Computed values

r2SCAN ΔSCF on HSE06 geometries gives a Si atom (bonded to 5 O at 1.65 to 1.84 Å; 1.8 Å from the defect's centre; 2.3 Å into the amorphous SiO2 from the interface) at an O dangling bond (backed by one Si) (charge -1; 2.6 Å into the amorphous SiO2 from the interface) in a stack of Si(001)–SiO<sub>2</sub> interface model 2 (remark: atoms' shifts narrowly missed their lab check; one small model of the interface; the frozen core made Si's shifts 12% too large in test molecules) a core-level Si 2p binding-energy shift (relative to the same atom without the defect) of -1.27 eV.